Within DFT-PBEsol, cobalt mononitride (CoN) (space group P-6m2, no. 187) is found to have an electronic DOS in a window of about ±0.2 eV centered on the Fermi energy of 1.096 states/eV per atom, a ⟨vF⟩ of 2.349 10⁵ m/s and an energy relative to zinc blende of 438.2 meV/atom.